First-principles data

transition-state theory on rev-vdW-DF2//r²SCAN+rVV10 run on a-Al₂O₃ with a surface OH coverage of 7.2 per nm², reaction [C6H4N3]* + MoO2Cl2 → Cl* + [C6H4N3]MoO2Cl at a full inhibitor layer of benzotriazole (bound by benzotriazole + OH* → C6H4N3* + H2O; 3.6 per nm²), less one molecule per cell,, 1.11 nm² supercell, gas pressure 10 Pa (remark: not checked against measurements; from a constrained structure, not a true saddle; one patch of a glass that a learned potential made; the slab has a lower form; with estimated vibrations) finished: log10 of the forward rate constant from the adsorbed state (s⁻¹) at 400 °C = -0.4